First-principles data

We ran r2SCAN ΔSCF on an interstitial Au atom ($\mathrm{Au_{i}}$) in monoclinic HfO$_{2}$ (charge +1, atom: Hf with 7 O at 2.06 to 2.25 Å and 1 Au at 2.65 Å, 2.7 Å from the defect) (remark: such values missed their lab check, which had only other elements; the frozen core may make Hf's shifts 10 to 20% too large) and found that its core-level Hf 4f binding-energy shift (relative to the perfect crystal) is 0.27 eV, its initial-state part of the Hf 4f shift (relative to the perfect crystal) is 0.40 eV and its final-state (screening) part of the Hf 4f shift (relative to the perfect crystal) is -0.13 eV.